DFT results

With LDA (VWN), we obtain for Ag₅Cu₃ [P2/m] (+1.6% isotropic strain within the (001) plane) a density of states N(E) averaged over approximately EF ± 0.2 eV of 0.314 states/eV per atom. With AM05, we obtain for InGeBi [Cm] (using the InGeSb cell parameters) a density of states N(E) averaged over approximately EF ± 0.2 eV of 0.396 states/eV per atom. Calculations on V₃Se₄Te₂ [P3m1] with rev-vdW-DF2 yield a density of states N(E) averaged over approximately EF ± 0.2 eV of 0.604 states/eV per atom, an electron spin polarization in an energy window around EF of -29.08 % and a largest single-site spin moment (m_max) of 0.891 μ_B. Calculations on La₂InTe [Cmcm] with SCAN+rVV10 yield a density of states N(E) averaged over approximately EF ± 0.2 eV of 0.655 states/eV per atom. Calculations on Mo₄GeC₂As [P-6m2] (using the Cr₄GeC₂As cell parameters) with PBEsol yield a density of states N(E) averaged over approximately EF ± 0.2 eV of 0.492 states/eV per atom. With PBEsol+SOC, we obtain for CaLaPd₂As₂ [P-3m1] (using the BaLaPd₂As₂ cell parameters) a density of states N(E) averaged over approximately EF ± 0.2 eV of 0.251 states/eV per atom. Calculations on Zr₂OF₅ [I4/mmm] with r²SCAN yield a density of states N(E) averaged over approximately EF ± 0.2 eV of 0.476 states/eV per atom. With OFR2, we obtain for Mg₇Tl [P-6m2] a density of states N(E) averaged over approximately EF ± 0.2 eV of 0.408 states/eV per atom. With r²SCAN, we obtain for Fe₅Cu₂Ni [R-3m] (using the Ru₅Cu₂Ni cell parameters) a density of states N(E) averaged over approximately EF ± 0.2 eV of 0.780 states/eV per atom, an electron spin polarization in an energy window around EF of -62.28 % and a largest single-site spin moment (m_max) of 3.146 μ_B. Calculations on Sc₂ZrAs₃ [I4/mmm] (using the Sc₂TiAs₃ cell parameters) with r²SCAN yield a density of states N(E) averaged over approximately EF ± 0.2 eV of 0.265 states/eV per atom. With PBEsol, we obtain for PuGe [Pnma] (+0.5% isotropic strain within the (100) plane) a density of states N(E) averaged over approximately EF ± 0.2 eV of 2.973 states/eV per atom, an electron spin polarization in an energy window around EF of 87.32 %, a largest single-site spin moment (m_max) of 5.022 μ_B, an E_strained − E_unstrained of 0.428 meV atom⁻¹ and a ⟨σ∥⟩ (tension positive) of 0.417 GPa. With HSE06, we obtain for Co₄Pd₃Ni₂ [C2/m] a density of states N(E) averaged over approximately EF ± 0.2 eV of 0.298 states/eV per atom, an electron spin polarization in an energy window around EF of -32.52 % and a largest single-site spin moment (m_max) of 2.325 μ_B. Calculations on TaW₃ [Immm] ((100) in-plane biaxial strain of +3%, no out-of-plane cell relaxation) with PBEsol yield a density of states N(E) averaged over approximately EF ± 0.2 eV of 0.408 states/eV per atom, a Fermi velocity averaged over the Fermi surface of 7.205 10⁵ m/s, an E_strained − E_unstrained of 57.41 meV atom⁻¹ and a ⟨σ∥⟩ (tension positive) of 17.87 GPa. Calculations on LaZnGa₃ [I-4m2] (shear strain of +3.6% between the [100] and [001] directions) with v2-sregTM yield a density of states N(E) averaged over approximately EF ± 0.2 eV of 0.252 states/eV per atom. With HSE06, we obtain for tetragonal yttrium dicarbide (shear strain of +1.8% between the [100] and [001] directions) a density of states N(E) averaged over approximately EF ± 0.2 eV of 0.217 states/eV per atom, a Fermi velocity averaged over the Fermi surface of 10.65 10⁵ m/s, an E_strained − E_unstrained of 0.268 meV atom⁻¹ and a shear stress of 0.349 GPa. Calculations on Sn2ZrS4Te2 [P-3m1] (at 6 GPa) with rev-vdW-DF2 yield a density of states N(E) averaged over approximately EF ± 0.2 eV of 0.398 states/eV per atom.